DFT results

With HSE06, we obtain for an N vacancy in the interfacial region of pseudomorphic Al0.25Ga0.75N on GaN(0001) (GaN side of interface 1, the Ga-face (0001) of GaN facing Al0.25Ga0.75N, 1.6 Å in, 4 Ga neighbours) (remark: one site in one model; shallow levels aren't counted) a stable charge with the Fermi level at the VBM of GaN of 3 e and a stable charge with the Fermi level at the CBM of GaN of -1 e.

Calculations on a Ga dangling bond (backed by three N) with added H near the interface of SiO2 on the polar faces of GaN (0.7 Å into the GaN from interface 1, the Ga face, (0001), of GaN against SiO2) with HSE06 (remark: one site in one model; shallow levels aren't counted; a lower structure may be missing; the passivant doesn't stay bonded at the defect; the defect moves or rebonds away from this site; its depth differs with its charge) yield a stable charge with the Fermi level at the VBM of GaN of 2 e and a stable charge with the Fermi level at the CBM of GaN of 0.00 e.

With HISS, we obtain for a Ga vacancy near the interface of Al2O3 on GaN(0001) (1.6 Å into the GaN from interface 2, the N face, (000-1), of GaN against Al2O3, at a site bonded to 4 N) (remark: one site in one model; shallow levels aren't counted; the defect moves or rebonds away from this site) a stable charge with the Fermi level at the VBM of GaN of 4 e and a stable charge with the Fermi level at the CBM of GaN of -3 e.

With HISS, we obtain for a (Si2Ga)≡N• dangling bond near the Si3N4/polar GaN interfaces (interface 1 between GaN (Ga face, (0001)) and amorphous Si3N4, 1.4 Å into the Si3N4) (remark: one site in one model; shallow levels aren't counted) a stable charge with the Fermi level at the VBM of GaN of 0.00 e and a stable charge with the Fermi level at the CBM of GaN of -1 e.

Calculations on an N dangling bond (backed by three Ga) with S in place of the N near the interface of Al2SiO5 on GaN(0001) (interface 2 (Al2SiO5 on N-polar GaN(000-1)), 1.2 Å into the GaN) with HSE06 (remark: one site in one model; shallow levels aren't counted) yield a stable charge with the Fermi level at the VBM of GaN of 1 e and a stable charge with the Fermi level at the CBM of GaN of 0.00 e.